Computed values

Within r²SCAN, tetragonal SrCaFe2O5 [No. 123] is found to have a largest local moment of 3.78 μ_B and a magnetic polarization J of 1.04 T.